Computed values

boron nitride (space group F-43m), H_i, total spin moment of 1 μB in the 0 charge state and 0 μB in the -1 charge state, with a metastable structure in the -1 charge state by HISS (remark: such values missed their lab check) -> vertical photoionization energy (electron release from charge -1) 2.24 eV, vertical emission energy if radiative (hole capture at charge -1) 4.42 eV
the reactant complex of the gas-phase protolysis RhCl3 + CH3CH2OH → Rh(CH3CH2O)Cl2 + HCl, singlet by PBE0-D3(BJ)//ωB97X-D3(BJ) (remark: not checked against measurements; a ground state's spin is unsure) -> enthalpy at 298 K relative to the separated reactants -105.4 kJ/mol